Calculated properties

B2GP-PLYP-D3(BJ)//ωB97X-D3(BJ) gives the gas-phase ion-pair formation e⁻ + PH2Me → PH2⁻ + CH3⁺ + e⁻ (remark: not checked against measurements) a 0 K thermochemical threshold energy of 11.59 eV.

ωB97M-V//r2SCAN+rVV10 gives the reaction Al* + F* + HI(g) → AlI* + HF(g) at a top Al atom (originally bonded to 5 F) on five-coordinate site of α-AlF$_{3}$(01$\bar{1}$2) (in-plane supercell area: 1.92 nm2) (remark: not checked against measurements; a state may be metastable) a ligand uptake energy (negative = exothermic) of 0.97 eV.

rev-vdW-DF2 predicts that O adatom on Mo(110) already carrying 6.2 Br atoms/nm² (periodic surface cell of 1.12 square nanometres) has a total net Bader charge summed over the adsorbate atoms of -1.07 e, a ΔΦ (after minus before adsorption) of 0.09 eV and a largest harmonic frequency of the adsorbed species of 492 cm^-1.

r2SCAN on r2SCAN+rVV10 geometries predicts that a surface Ir atom (bonded to 9 Ir, and to C of the adsorbate; 0.1 Å above the adsorbate-free surface's top heavy atom) beside the adsorbed product of the step RuCp2 → Ru(C5H5)* + C5H5* on bare Ir(111) (coverage 0.98 per nm²) (remark: the product may have lower forms) has a Q$_{Bader}$ of Ir (ground state) of 0.07 e and a Q$_{Bader}$ of Ir (final state, incl. core-hole charge) of -0.10 e.

HSE06 (partly with r2SCAN force constants) + T-matrix and Boltzmann transport predicts that C on O's site in rutile GeO2 (P42/mnm) (neutral, 1e20 defects/cm³, 300 K, relaxation-time approximation) (remark: the same calculation in r2SCAN missed its lab check; the change in the bonds probably reaches beyond the atoms calculated) has an upper cutoff frequency for 50% of the cumulative phonon thermal conductivity of 3.9 THz and a phonon MFP at 50% thermal conductivity accumulation of 68 nm.

ωB97M-V//ωB97X-D3(BJ) gives an intermediate of the gas-phase ligand exchange WH2Cp2 + AlH3 → WH3Cp + AlH2Cp (S = 0, new bonds formed and old bonds not yet broken) (remark: not checked against measurements; strong spin-orbit coupling is left out) a H(298 K) − ΣH(free reactants, 298 K) of -9.2 kJ mol⁻¹.

r2SCAN+rVV10 gives Cu/Cu(100), single adatom at a close-packed step with alternating Cu and Bi edge atoms (remark: the adatom is metastable, as it's lower once it enters or rearranges the surface; the added element's arrangement is assumed) an E(step foot) − E(terrace) of -0.363 eV.

HSE06 on r2SCAN geometries gives a Ga atom (bonded to 4 O; 3.63 Å from the defect) at interstitial H (charge -1; as H on metal; nearest metals Ga at 1.6 Å, Zn at 3.1 Å, Zn at 3.2 Å, Ga at 3.2 Å and Zn at 3.3 Å) in amorphous InGaZnO4 of low density (5.24 g/cm³) (remark: such values missed their lab check; a learned potential made the glass; usually not the lowest form at this charge) a ⁷¹Ga QCC (C_Q) of 18.7 MHz.

r2SCAN meta-GGA predicts that an ordered alloy formed by replacing 1 out of every 4 Ga atoms with Al in GaAs (F$\bar{4}$3m) (neutral Ga$_{3}$AlAs$_{4}$ supercell, space group P$\bar{4}$3m, (111)[11$\bar{2}$] shear, all other stress components relaxed) has a length of the most stretched Ga–As bond at 17.5% shear strain of 2.486 Å, a length of the most stretched Ga–As bond at 21% shear strain of 2.497 Å, a length of the most stretched Ga–As bond at 24.5% shear strain of 2.508 Å, a length of the most stretched Ga–As bond at 28% shear strain of 2.519 Å, a length of the most stretched Ga–As bond at 31.5% shear strain of 2.531 Å and a length of the most stretched Ga–As bond at 35% shear strain of 2.541 Å.

r2SCAN + T-matrix and Boltzmann transport predicts that I incorporated on the C sublattice (IC) in 4H-SiC (4H, hexagonal carbon site, +3 charge state, defect density 1e20 cm⁻³, electron-phonon scattering neglected, isotropic average) (remark: this method missed its lab check on dopants that give free carriers; the defect's scattering is probably a little low) has a loss of lattice thermal conductivity (LTC) at 300 K of 68 % and an increase in inverse thermal conductivity at 300 K of 4.9 m K/kW.

B2GP-PLYP-D3(BJ)//ωB97X-D3(BJ) predicts that the gas-phase dissociative ionization e⁻ + HiPr-amd → (CH3)2CHNHC(CH3)NC(CH3)2 + H⁺ + 2 e⁻ (parent molecule: N,N'-diisopropylacetamidine) (remark: this method's mean absolute error is over its lab check's limit) has a 0 K thermochemical threshold energy of 17.28 eV.

rev-vdW-DF2 gives the reaction Hacac* → acac* + H* on Si-terminated MnP-type RhSi(011) (axes b < a < c) (Hacac: acetylacetone (enol), acac: acetylacetonate) (remark: not checked against measurements) a surface reaction energy ΔE, each adsorbate in its own cell of -0.51 eV.